## clean (111) surface of copper, tetrakis(tert-butoxo)hafnium adsorbed on a full inhibitor layer of 3-hexyne (bound by hexyne → C6H9* + ½ H2; 2.7 per nm²), 1.48 nm² cell
r²SCAN+rVV10 results
remark: the inhibitors move aside, over an unknown barrier
nearest-neighbor distance from the molecule's O to inhibitor H: 2.55 Å
z-position of the precursor Hf relative to the top heavy atom of the undisturbed layer: 2.8 Å
Bader net charge of the adsorbate: 0.00 e

## clean (110) surface of molybdenum, tricarbonyl(cycloheptatriene)molybdenum adsorbed on a full inhibitor layer of aniline (bound by aniline → C6H6N* + ½ H2; 2.6 per nm²), 1.54 nm² cell
r²SCAN+rVV10 results
nearest-neighbor distance from the molecule's O to inhibitor H: 2.37 Å
z-position of the precursor Mo relative to the top heavy atom of the undisturbed layer: 3.9 Å
Bader net charge of the adsorbate: -0.07 e

## non-crystalline HfO2 with 6.7 surface OH groups per square nanometer, methoxo(methyl)bis(methylcyclopentadienyl)hafnium adsorbed on a full inhibitor layer of acetic acid (bound by AcOH + OH* → C2H3O2* + H2O; 6.7 per nm²), 1.19 nm² cell
r²SCAN+rVV10 results
remark: one patch of a glass that a learned potential made
nearest-neighbor distance from the molecule's O to inhibitor H: 2.32 Å
z-position of the precursor Hf relative to the top heavy atom of the undisturbed layer: 1.8 Å
Bader net charge of the adsorbate: 0.02 e

## clean (110) surface of tungsten, Mo(CO)6 adsorbed on a full inhibitor layer of acetylacetone (enol) (bound by Hacac → C5H7O2* + ½ H2; 2.7 per nm²), 1.48 nm² cell
r²SCAN+rVV10 results
nearest-neighbor distance from the molecule's O to inhibitor H: 2.67 Å
z-position of the precursor Mo relative to the top heavy atom of the undisturbed layer: 3.6 Å
Bader net charge of the adsorbate: -0.02 e

## non-crystalline SiO2 with 4.1 surface OH groups per square nanometer, tricarbonyl(cycloheptatriene)molybdenum adsorbed on a full inhibitor layer of (dimethylamino)trimethylsilane (bound by SiMe3(NMe2) + H* → SiC3H9* + C2H7N; 2.8 per nm²), 1.45 nm² cell
r²SCAN+rVV10 results
remark: one patch of a glass that a learned potential made; the slab has a lower form
nearest-neighbor distance from the molecule's O to inhibitor H: 2.54 Å
z-position of the precursor Mo relative to the top heavy atom of the undisturbed layer: 1.7 Å
Bader net charge of the adsorbate: -0.03 e

## clean TiN (100) facet, MoO2Cl2 adsorbed on a full inhibitor layer of benzotriazole (bound by benzotriazole → C6H4N3* + ½ H2; 5.0 per nm²), 1.78 nm² cell
r²SCAN+rVV10 results
remark: its electronic state is in doubt
nearest-neighbor distance from the molecule's O to inhibitor H: 2.50 Å
z-position of the precursor Mo relative to the top heavy atom of the undisturbed layer: 2.9 Å
Bader net charge of the adsorbate: -0.27 e

## bare Ru(0001), tricarbonyl(trimethylenemethane)ruthenium adsorbed on a full inhibitor layer of ethanol (bound by EtOH → C2H5O* + ½ H2; 5.7 per nm²), 1.57 nm² cell
r²SCAN+rVV10 results
remark: it binds more strongly between the inhibitors
nearest-neighbor distance from the molecule's O to inhibitor H: 2.62 Å
z-position of the precursor Ru relative to the top heavy atom of the undisturbed layer: 2.7 Å
Bader net charge of the adsorbate: -0.02 e

## non-crystalline Al2O3 with 7.2 surface OH groups per square nanometer, Mo(CO)6 adsorbed on a full inhibitor layer of butylphosphonic acid (bound by BuPO3H2 + OH* → PC4H10O3* + H2O; 5.4 per nm²), 1.11 nm² cell
r²SCAN+rVV10 results
remark: one patch of a glass that a learned potential made; the reference layer relaxed to a lower form; the slab has a lower form
nearest-neighbor distance from the molecule's O to inhibitor H: 2.62 Å
z-position of the precursor Mo relative to the top heavy atom of the undisturbed layer: 0.9 Å
Bader net charge of the adsorbate: -0.02 e

## non-crystalline InGaZnO4 with 6.9 surface OH groups per square nanometer, MoO2Cl2 adsorbed on a full inhibitor layer of (dimethylamino)trimethylsilane (bound by SiMe3(NMe2) + H* → SiC3H9* + C2H7N; 3.4 per nm²), 1.16 nm² cell
r²SCAN+rVV10 results
remark: one patch of a glass that a learned potential made; the slab has a lower form
nearest-neighbor distance from the molecule's O to inhibitor H: 2.50 Å
z-position of the precursor Mo relative to the top heavy atom of the undisturbed layer: 2.5 Å
Bader net charge of the adsorbate: -0.02 e